Simulation summary

compound & space group & system & theory & remark & result \\
\hline
magnesium aluminate & Fd-3m, #227 & cleavage fracture on (111) planes, spinel structure, a corrugated cut whose sides interlock by 0.65 Å, with Mg outermost on one side and O on the other & PBEsol on rescaled r²SCAN geometries & not checked against measurements; may depend on the slab's thickness & relaxed work of separation (both faces together, in the 1×1 cell) 5.26 J/m² \\
titanium monosilicide & Pnma, #62 & cleavage fracture on (100) planes, FeB-type, b < c < a, cut at an interlayer spacing of 0.96 Å, symmetric Ti termination & PBEsol on rescaled r²SCAN geometries & not checked against measurements; may be of another magnetic state & relaxed work of separation (both faces together, in the 1×1 cell) 5.23 J/m²; rigid work of separation (both faces together, unrelaxed) 5.85 J/m²; peak traction (in rigid separation, estimated at r2SCAN's peak opening) 32.5 GPa \\
RuTi & Pm-3m & cleavage on the (100) plane, cut between atomic planes 1.53 Å apart, with Ti outermost on one side and Ru on the other & RPBE on rescaled r²SCAN geometries & not checked against measurements & relaxed work of separation (both faces together, in the 1×1 cell) 5.42 J/m²; rigid work of separation (both faces together, unrelaxed) 6.01 J/m²; peak traction (in rigid separation, estimated at r2SCAN's peak opening) 37.1 GPa \\
Ir & Fm-3m & cleavage through a sheet of Hf on Ir sites in the (111) plane, 3.91 Hf per nm² or 1 per 4 primitive cells of the plane, neutral cell, cut between atomic planes 2.22 Å apart & RPBE on rescaled r²SCAN geometries & not checked against measurements & relaxed work of separation (both faces together) 4.12 J/m² \\
AlSb & F-43m & cleavage on the (111) plane, with a stepped cut in a cell of 8.73 × 8.73 Å at 60° & HSE06 on r²SCAN geometries & not checked against measurements; the clean faces are a reconstruction, which may need heat to form; may depend on the slab's thickness; may be of another magnetic state & relaxed work of separation (both faces together, for the lowest structure found in r2SCAN) 1.507 J/m² \\
aluminum oxide & R-3c, #167 & cleavage fracture on (10-11) planes, corundum-type structure, with a stepped cut in a cell of 5.13 × 8.46 Å at 95° & r²SCAN+rVV10 on r²SCAN geometries & not checked against measurements & relaxed work of separation (both faces together, for the lowest structure found in r2SCAN) 5.19 J/m² \\
lithium fluoride & Fm-3m, #225 & cleavage fracture on (111) planes, stepped cleavage, 5.64 × 5.64 Å surface cell, γ = 60° & PBEsol on rescaled r²SCAN geometries & not checked against measurements; may be of another magnetic state; a lower structure may be missing; may depend on the slab's thickness & relaxed work of separation (both faces together, for the lowest structure found in r2SCAN) 1.653 J/m² \\
ruthenium(IV) oxide & P42/mnm, #136 & cleavage fracture on (110) planes, rutile structure, cleaved between atomic layers 0.70 Å apart, both surfaces O-terminated & RPBE on rescaled r²SCAN geometries & not checked against measurements & relaxed work of separation (both faces together, in the 1×1 cell) 1.722 J/m² \\
molybdenum & Im-3m, #229 & cleavage fracture on a (100) plane decorated with Sc_Mo substitutional defects, scandium sheet concentration 2.52/nm², equivalent to 1 in every 4 primitive planar cells, neutral supercell, split at an interlayer distance of 1.58 Å & PBEsol on rescaled r²SCAN geometries & not checked against measurements; may be of another magnetic state & relaxed work of separation (both faces together) 6.41 J/m² \\